Calculated properties

At the r²SCAN level, CdZnO2 [P21] shows a Pugh ratio (K/G) of 3.89, a P-wave velocity V_P of 4.20 km s⁻¹, a shear wave velocity of 1.84 km s⁻¹, a v_m of 2.08 km s⁻¹, a Debye characteristic temperature of 266 K and a lower limit of lattice thermal conductivity of 0.81 W m-1 K-1.